Computed values

Crystal	Space group	Method	Result
sodium lanthanum oxide Na5La3O7	I-4m2	r²SCAN+rVV10	average volume per atom 16.1 Å³/atom
manganese iron zinc carbide Mn4Fe3ZnC2	P4/mmm	r²SCAN	mass density 6.67 g/cm^3; E_hull (compound itself excluded from the hull) 101 meV per atom; cohesion energy 4.33 eV atom⁻¹; electronic density of states at the Fermi level N(E_F) 0.44 per eV per atom
K2CaBi3 intermetallic	P6_3/mmc	GGA-PBE	net spin moment 0.00 μB/atom
CaNiO2Cl	Cmcm	r²SCAN+U	average volume per atom 16.0 Å³/atom